{"compound": "Au3AlSbBi", "space_group": "P21/m", "method": "MACE-MPA-0 (machine-learned potential)", "incompressibility [GPa]": 52}
{"compound": "MoPd3", "space_group": "R-3m", "method": "LDA", "electronic DOS in a window of about ±0.2 eV centered on the Fermi energy [states/eV per atom]": 1.081, "Fermi-surface average of vF [10⁵ m/s]": 3.658}
{"compound": "Ir7Fe2", "space_group": "P-31m", "method": "PBEsol", "remark": "not the ground state", "volume [Å³/atom]": 13.4}
{"compound": "Ti2Fe2RhPdAl2", "space_group": "P-4m2", "method": "PBEsol+DMFT", "maximum PM-phase persistent d-shell moment [μB]": 0.423, "largest unscreened (instantaneous) d-shell local moment [μB]": 1.723, "quasiparticle mass enhancement": 1.515}
{"compound": "Au3InBi", "space_group": "P3m1", "method": "PET-OMat-S (machine-learned potential)", "volume [Å³/atom]": 23.8}
{"compound": "BaLa2PdO5", "space_group": "P4/mbm", "method": "mTASK", "remark": "doubtful", "average electron effective mass [m₀]": 5.01}
{"compound": "CoPt2Ni9", "space_group": "P-3m1", "system": "-1% (0001) biaxial strain", "method": "PBEsol+DMFT", "maximum PM-phase persistent d-shell moment [μB]": 1.605, "largest unscreened (instantaneous) d-shell local moment [μB]": 1.879}
{"compound": "Pd6Au5Cd", "space_group": "P2/m", "method": "r2SCAN", "E_f [eV/atom]": -0.19}
{"compound": "BiIn2YTe6", "space_group": "Cm", "method": "vdW-DF3-opt1", "remark": "doubtful: it includes the strain energy of another functional's geometry", "E_f [eV/atom]": -0.51}
{"compound": "Hf4N3", "space_group": "R-3m", "system": "+3% (0001) biaxial strain", "method": "PBEsol", "volume [Å³/atom]": 13.5}
{"compound": "Fe4Co4PtNi", "space_group": "Amm2", "system": "uniaxial strain ε = -1.5% along [001]", "method": "r2SCAN", "electronic DOS in a window of about ±0.2 eV centered on the Fermi energy [states/eV per atom]": 0.734, "spin polarisation in the vicinity of the Fermi level [%]": -67.66, "maximum atom-resolved spin moment [μB]": 2.955}
{"compound": "LaAl2", "space_group": "Fd-3m", "system": "on the lattice of GdAl2", "method": "PBEsol", "average nearest-neighbor distance [Å]": 2.928, "mean La-site bond distance (CN = 16) [Å]": 3.283}